DFT results

Calculations on full-Heusler FeCo2In with GGA-PBEsol yield a magnetic moment of 1.27 μ_B/atom. With GGA-PBEsol, we obtain for a (001)-oriented surface of rock-salt titanium mononitride [No. 225] (t_film = 4.2 Å) a γ_surf of 1.60 J m-2. Calculations on the (010) surface of PtPdGe2 [Pmn21] (5.7 Å film) with DFT-LDA yield an average DOS within approximately ±0.2 eV of the Fermi level of 0.528 states/eV per atom. Calculations on Ir3PtAg4 [P-6m2] with GGA-PBE yield a calculated VBM–CBM gap of 0.00 eV.